First-principles data

Formula & Space group & Case & Method & Remark & Work function [eV] & lab value \\
\hline
moly disilicide (MoSi2) & I4/mmm & (102) facet, outer planes as cut: Si/Mo/Si/Si at depths of 0.0/0.4/0.9/1.2 Å, axes: 3.2 × 3.2 × 7.9 Å & rev-vdW-DF2 & not checked against measurements & 4.89 & MoSi2 (I4/mmm): work function 4.73 eV \\
titanium(III) nitride (TiN) & Fm-3m & (301) facet, unreconstructed, vicinal to (100) & r2SCAN+rVV10 on rescaled PBEsol geometries & not checked against measurements & 2.93 & TiN (Fm-3m): work function 3.74 eV (approximate value) \\
elemental rhodium (Rh) & Fm-3m & (100) facet, unreconstructed & LDA on rescaled PBEsol geometries & not checked against measurements & 5.48 & work function 5.3 eV (single crystal, (100) face, recommended from several methods) \\
scandium trialuminide (Al3Sc) & Pm-3m & (210) facet, outer planes as cut: Al2/AlSc/Al2/AlSc at depths of 0.0/0.9/1.8/2.7 Å & rev-vdW-DF2 & not checked against measurements & 4.64 & - \\
RuSi & Pm-3m & (111) surface, outer planes as cut: Ru/Si/Ru/Si at depths of 0.0/0.8/1.7/2.5 Å & optB88-vdW//rev-vdW-DF2 & not checked against measurements & 4.74 & - \\
titanium disilicide (TiSi2) & Fddd & (001) facet, axes: 4.8 × 8.3 × 8.5 Å & r2SCAN+rVV10//rev-vdW-DF2 & not checked against measurements & 3.79 & TiSi2 (Fddd): work function 3.95 eV \\
Au(111) slab & - & - & RPBE & - & 4.95 & - \\
TaSi2 & P6422 & (10-12) surface, outer planes as cut: Si/Si2/Si/TaSi at depths of 0.0/0.5/0.9/1.3 Å & optB88-vdW//rev-vdW-DF2 & not checked against measurements & 5.11 & TaSi2 (P6222): work function 4.71 eV (298 K) \\
NiSi2 & Fm-3m & (221) surface, outer planes as cut: Si2/Ni/Si2/Ni at depths of 0.0/0.5/0.9/1.4 Å & optB88-vdW//rev-vdW-DF2 & not checked against measurements & 5.03 & NiSi2 (Fm-3m): work function 5.03 eV \\
RuAl & Pm-3m & (6 5 -1) surface, unreconstructed, vicinal to (110) & LDA on rescaled PBEsol geometries & not checked against measurements & 4.94 & - \\
platinum dialuminide (PtAl2) & Fm-3m & (111) facet, outer planes as cut: Al/Al/Pt/Al at depths of 0.0/1.7/2.6/3.4 Å & RPBE//rev-vdW-DF2 & not checked against measurements & 4.30 & - \\
two layers of pseudomorphic Zn on Cu(111) & - & - & r2SCAN+rVV10 & the added element's arrangement is assumed & 4.46 & - \\
Co(0001) surface at 1/4 monolayer nitrogen coverage & - & - & RPBE & the added element's arrangement is assumed & 5.30 & - \\
rhodium monosilicide (RhSi) & Pnma & (110) facet, outer planes as cut: Si/Si/Rh/Rh at depths of 0.0/0.4/0.8/0.9 Å, axes: 5.6 × 3.1 × 6.4 Å & RPBE//rev-vdW-DF2 & not checked against measurements & 4.50 & - \\
aluminium (Al) & Fm-3m & (132) facet, unreconstructed, vicinal to (111) & r2SCAN+rVV10 on rescaled PBEsol geometries & not checked against measurements & 4.26 & Al (α-Al, fcc, Fm-3m): work function 4.28 eV \\
epitaxial Mo monolayer with the in-plane lattice constant of its W(110) substrate & - & - & GGA-PBEsol & the added element's arrangement is assumed & 4.65 & - \\